Computed values

[r²SCAN] SnSi2O5 (C2/c, No. 15): calculated density = 3.81 g/cm3, signed distance to the hull of all other phases (positive above) = 92 meV/atom, E_coh per atom = 5.87 eV per atom
[HSE06] Li5AuBi2 (I-42d, No. 122): theoretical energy band gap = 0.0 eV
[r²SCAN] Na6VH8 (Fm-3m, No. 225): magnetization M = 0.0 Bohr magnetons per atom
[r²SCAN] Y3Pt6Al5 (Immm, No. 71): volume per atom = 18 A^3/atom